First-principles data

crystal & symmetry & system & method & remark & result \\
\hline
Sr$_{3}$Al$_{2}$Si$_{2}$ & Immm & Si-site Sn, 10% Sn & r²SCAN & - & lattice constant a 4.232 Å; lattice constant b 4.868 Å; lattice constant c 19.27 Å; mean distance from the doped site to its 2 nearest neighbours 2.694 Å; change in volume per atom 1.408 % \\
Ba$_{2}$SbSnP(100) surface & P2$_{1}$/m & 14.7 Å film & PBEsol & doubtful: the gap is so narrow that the bands may be crossed or inverted & computed band gap 0.11 eV \\
YZr$_{3}$C$_{2}$S$_{2}$ & P3m1 & C-site Si (next to 6 Zr), 1 in 8 & r²SCAN & - & substitution energy 1.94 eV \\
Cu$_{12}$Al$_{3}$Ge & Im-3m & - & vdW-DF3-opt2 & doubtful: it includes the strain energy of another functional's geometry & energy of mixing from Cu3Ge and Cu3Al in the Pm-3m structure 2.336 meV/atom \\
MgCu$_{2}$In & Fm-3m & - & PBEsol & - & density of states within about 0.2 eV of the Fermi level 0.216 states/eV per atom; mean Fermi velocity 12.47 10⁵ m/s; shear modulus (Hill average) 38.47 GPa; Young's modulus (Hill average) 101.6 GPa; elastic constant C11 112.8 GPa; elastic constant C12 85.19 GPa \\
Au$_{8}$Ag$_{3}$(100) surface & C2/m & 8.8 Å film & r²SCAN & - & surface energy 1.11 J/m² \\
YScRuAg(110) surface & P4mm & 7.0 Å film & PET-OMat-S (machine-learned potential) & - & surface energy 1.18 J/m² \\
Fe7Co & P-6m2 & (11-20) surface, 3.6 Å film & HSE06 & - & computed band gap 0.00 eV \\